Computed values

W/o-Hf0.5Zr0.5O2/W stack in short circuit ((001)-oriented Pca2_1 film, (110)-oriented metal), up-polarized monodomain film of 8 cation planes, chemically ordered, abrupt contacts, mismatch taken up by straining the bcc W, cubic fluorite as the zero of P, top contact with a complete Al layer replacing the outermost cations and 1/2 O missing per cation replaced by LDA on r2SCAN+rVV10 geometries (remark: not checked against measurements) -> out-of-plane E-field in the film (negative if depolarizing) 0.6 MV/cm